intermetallic TiNiPd$_2$ (P4/mmm) by RPA@r2SCAN → mixing energy relative to TiNi$_3$ and TiPd$_3$ in the Pm$\bar{3}$m structure 23.66 meV per atom